Calculated properties

crystal & space group & system & theory & result & experimental value \\
\hline
InV$_3$ & Pm$\bar{3}$n, #223 & - & vdW-DF3-opt1 & volume 14.8 A^3/atom & - \\
NiAs-type aluminum arsenide & P6$_3$/mmc, #194 & -1% uniaxial strain along [0001] & r2SCAN & lattice parameter a 3.770 Å; lattice parameter c 5.843 Å; crystal density 4.705 g/cm3; average nearest-neighbor distance ⟨d$_{NN}$⟩ 2.621 Å; shortest Al–neighbor distance in the first coordination shell 2.621 Å; longest Al bond length in the first coordination shell 2.621 Å & unstrained AlAs (F-43m): density 3.7 g/cm³ \\
ZrHf$_2$S$_4$Se$_2$ & Cm, #8 & - & DD-r²SCANH+SOC & computed energy band gap 1.64 eV & - \\
SnGe$_2$SiO$_8$ & Immm, #71 & - & TM & directional harmonic mean hole mass ⟨1/m$_h$*⟩⁻¹ 1.351 m_0 & - \\